- melt-quenched amorphous Si0.56Al0.38Ca0.06O1.75: r2SCAN+rVV10 (remark: a learned potential made the glass) Cahill-Pohl minimum thermal conductivity at 300 K 1.1 W/(m K), Cahill-Pohl minimum thermal conductivity at high temperature 1.3 W/(m K), longitudinal speed of sound 6.13 km/s, transverse speed of sound 3.59 km/s
- amorphous Si61Al27B12 oxynitride with 14% N: r2SCAN+rVV10 (remark: a learned potential made the glass) longitudinal speed of sound 6.52 km/s, transverse speed of sound 3.82 km/s